Calculated properties

We ran MS1 on CsPSSe2 [Immm] and found that its mean electron mass is 1.18 electron masses. When AgAl5 [C2/m] is calculated with HSE06 (remark: without LO-TO splitting), the top optical phonon is 306 cm⁻¹. We ran vdW-DF2 on SrRhGe₃ [I4mm] (at 10 GPa) and found that its density of states within about 0.2 eV of the Fermi level is 0.367 states/eV per atom. We ran PBEsol on In₂Al₂N₃P [P3m1] and found that its lowest optical phonon at the zone centre (negative if imaginary) is 34.00 cm⁻¹. When KAuP₂ [Cm] is calculated with r2SCAN, the hole mass (harmonic mean over directions) is 0.386 m_e. When LaYInCd [F-43m] is calculated with SCAN+rVV10, the density of states within about 0.2 eV of the Fermi level is 0.808 states/eV per atom and the mean Fermi velocity is 3.257 10⁵ m/s. We ran r²SCAN+rVV10 on zircon-type lutetium orthovanadate [I4₁/amd] and found that its energy of formation is -3.29 eV per atom. We ran optB88-vdW on WTaGe₂Si₂ [Cm] (remark: doubtful: it includes the strain energy of another functional's geometry) and found that its energy of formation is -0.08 eV per atom. When Al4NSb3 [I-42m] (+4.5% uniaxial strain along [110], other dimensions held) is calculated with r2SCAN, the lowest optical phonon at the zone centre (negative if imaginary) is 92.75 cm⁻¹. We ran r2SCAN on HfTi3Ta4Ge4 [I4mm] and found that its density is 10.65 g/cm³, its mean distance to the nearest neighbour is 2.659 Å, its lattice constant a is 5.357 Å, its lattice constant c is 14.52 Å, its mean distance from Hf to its 5 nearest neighbours is 2.733 Å and its mean distance from Ti to its 5 nearest neighbours is 2.726 Å. We ran TASK on LaPdGaSn [R3m] and found that its density of states within about 0.2 eV of the Fermi level is 0.373 states/eV per atom and its mean Fermi velocity is 6.691 10⁵ m/s. When In₅GaAs₃Sb₃ [P3m1] is calculated with PET-MAD-S 1.6 (machine-learned potential) (remark: without LO-TO splitting), the top optical phonon is 248 cm⁻¹. When ordered GaP₀.₂₅As₀.₂₅Sb₀.₅ [Pmm2] is calculated with HISS, the theoretical smallest direct gap is 1.330 eV and the hole mass (harmonic mean over directions) is 0.151 m_e. We ran PBEsol on Ga₂Se₂Te [I4₁md] (-3% biaxial strain in the (110) plane) and found that its energy relative to the unstrained cell is 7.162 meV/atom and its mean in-plane stress, positive in tension is -1.317 GPa. We ran PBEsol on Cd₅OSe₄ [I-4m2] and found that its theoretical smallest direct gap is 0.246 eV. When ordered Pd₂Ge₀.₅Si₀.₅ [P4mm] is calculated with vdW-DF3-opt2, the density of states within about 0.2 eV of the Fermi level is 0.184 states/eV per atom. We ran PBEsol on Be₃HgS₃Se [R3m] and found that its hole mass (harmonic mean over directions) is 0.290 m_e, its elastic constant C11 is 129.1 GPa, its elastic constant C12 is 44.19 GPa, its elastic constant C13 is 44.82 GPa and its elastic constant C33 is 190.2 GPa. When ordered In₀.₇₅Al₀.₂₅P₀.₅Sb₀.₅ [P3m1] (on the lattice of Ga3AlP2Sb2) is calculated with HSE06, the theoretical smallest direct gap is 0.354 eV. When MoPt2-type WPt₂ is calculated with PBEsol, the energy of formation is -0.37 eV per atom. When Ba₄PTe₂I [I4/mmm] is calculated with PBEsol, the lowest optical phonon at the zone centre (negative if imaginary) is 36.69 cm⁻¹. We ran TASK on TaNb₂P₅ [Cmc2₁] and found that its density of states within about 0.4 eV of the Fermi level is 0.378 states/eV per atom. We ran r2SCAN on Fe₂Co [Fd-3m] and found that its density of states within about 0.2 eV of the Fermi level is 0.629 states/eV per atom, its spin polarisation near the Fermi level is -58.96 % and its largest spin moment on one atom is 2.780 μB. We ran mBEEF on Hg3SSe2 [P3m1] (at 8 GPa) and found that its volume is 25.2 Å³ per atom. We ran r2SCAN on AuCuIn4 [P4/mmm] (+1% biaxial strain in the (110) plane, other dimensions held) and found that its lowest optical phonon at the zone centre (negative if imaginary) is 64.83 cm⁻¹.